the aqueous [Ge(H3SiO4)2(OH)4]²⁻ ion (octahedral, singlet, ligand bound by 2 O, protonated at O ×6; ligand, in any protonation state: silicate) was studied in B3LYP-D4/C-PCM with no outer waters, where its shortest Ge–O_lig distance equals 1.922 Å, its longest Ge–O ligand donor-atom distance equals 1.963 Å, its min. bond length (Ge-OH) equals 1.890 Å and its longest Ge–OH bond equals 1.927 Å.